DFT results

PBEsol gives the band of the rock of CH3 bonded to N (the highest in wavenumber of 3 such; 3 modes per cell) at the reacting site before the step O-Mo(NMe2)3* → O-MoH(NMe2)2* + MeN=CH2 (earlier: Mo(NMe2)4 binds at O-H and loses NMe2 as HNMe2) on (101)-oriented alpha-cristobalite SiO$_{2}$ with 4.9 Q3 Si-OH surface sites per nm² (1.6 nm² cell) (remark: not checked against measurements; rough, from few k-points) a total in-plane IR intensity per cell (both components added) of 8.3 km/mol.